First-principles data

r2SCAN+rVV10 run on Mo(110) surface covered by half a monolayer of oxygen on triply coordinated sites in a (2×1) pattern, reaction Ru(tmm)(CO)3 → Ru(CO)3* + tmm* (Ru(tmm)(CO)3 = tricarbonyl(trimethylenemethane)ruthenium), 1.12 nm² cell (remark: this method missed its lab check on barriers; crowded by its periodic images) finished: transition-state energy relative to the separated reactants = -0.57 eV, largest step barrier relative to a minimum on the path = 0.88 eV
r2SCAN+rVV10 run on amorphous SiO2 with 4.1 OH/nm², reaction O-H* + HfCl4 → O-HfCl3* + HCl at a full inhibitor layer of (tert-butyl)(dimethylamino)dimethylsilane (bound by SiMe2(tBu)(NMe2) + H* → SiC6H15* + C2H7N; 2.1 per nm²), less one molecule per cell,, 1.45 nm² cell (remark: not checked against measurements; one patch of a glass that a learned potential made; the slab has a lower form) finished: transition-state energy relative to the separated reactants = -0.61 eV, reaction barrier from the adsorbed state = 0.55 eV, ΔETS = ETS(with inhibitor) − ETS(without inhibitor), best site on each surface = 0.12 eV, reaction energy to the adsorbed products, relative to the separated reactants = -0.74 eV, reaction energy from the separated reactants to the separated products = -0.46 eV
rev-vdW-DF2//r2SCAN+rVV10 run on amorphous HfO2 with 6.7 OH/nm² after O-H* + Ru(dmpd)2 → O-Ru(dmpd)* + Hdmpd, reaction Ru(dmpd)* + H2 → RuH* + Hdmpd, 1.19 nm² cell (remark: not checked against measurements; one patch of a glass that a learned potential made; the precursor's own reaction is doubtful; the reference surface relaxed to a lower form) finished: transition-state energy relative to the separated reactants = 0.00 eV, reaction energy to the adsorbed products, relative to the separated reactants = -0.15 eV
r2SCAN+rVV10 run on pristine W(110), reaction Ru(tmm)(CO)3 → C7H5O3Ru* + H* (by C-H scission; Ru(tmm)(CO)3 = tricarbonyl(trimethylenemethane)ruthenium) at a full inhibitor layer of pyridine (bound by pyridine → C5H4N* + ½ H2; 4.7 per nm²), less one molecule per cell,, 1.48 nm² cell (remark: not checked against measurements; the inhibitors move aside, over an unknown barrier; the top may be a constrained point on the way into the layer) finished: transition-state energy relative to the separated reactants = -0.05 eV, reaction barrier from the adsorbed state = 0.80 eV, ΔETS = ETS(with inhibitor) − ETS(without inhibitor), best site on each surface = 5.73 eV
HSE06-D3(BJ)//r2SCAN+rVV10 run on Si(110) slab with one H adsorbed on each Si atom of the top layer, reaction Si-H* + MoCl5 → Si-Cl* + MoHCl4, 1.25 nm² cell (remark: r2SCAN+rVV10 missed its lab check on barriers) finished: transition-state energy relative to the separated reactants = 0.22 eV
rev-vdW-DF2//r2SCAN+rVV10 run on bare Ru(0001), reaction [C2H5S]* + Hf(NMe2)4 → NMe2* + [C2H5S]Hf(NMe2)3 (Hf(NMe2)4 = tetrakis(dimethylamido)hafnium) at a full inhibitor layer of diethyl disulfide (bound by Et2S2 → 2 C2H5S*; 2.5 per nm²), 1.57 nm² cell (remark: not checked against measurements; from a constrained structure, not a true saddle) finished: transition-state energy relative to the separated reactants = 1.44 eV, reaction barrier from the adsorbed state = 2.03 eV
optB88-vdW//r2SCAN+rVV10 run on clean TiN(100) surface, reaction [C5H7O2]* + Ru(cymene)(chd) → [C5H7O2]Ru(cymene)* + chd (Ru(cymene)(chd) = (1,3-cyclohexadiene)(p-cymene)ruthenium) at a full inhibitor layer of acetylacetone (enol) (bound by Hacac → C5H7O2* + ½ H2; 3.4 per nm²), 1.78 nm² cell (remark: not checked against measurements; from a constrained structure, not a true saddle) finished: transition-state energy relative to the separated reactants = 4.56 eV
optB88-vdW//r2SCAN+rVV10 run on bare Cu(111), reaction Si2Cl6 → Si2Cl5* + Cl* at a full inhibitor layer of aniline (bound by aniline → C6H6N* + ½ H2; 5.4 per nm²), less one molecule per cell,, 1.48 nm² cell (remark: not checked against measurements; an unconfirmed saddle; the inhibitors move aside, over an unknown barrier) finished: transition-state energy relative to the separated reactants = 1.82 eV, reaction barrier from the adsorbed state = 2.34 eV, ΔETS = ETS(with inhibitor) − ETS(without inhibitor), best site on each surface = 1.69 eV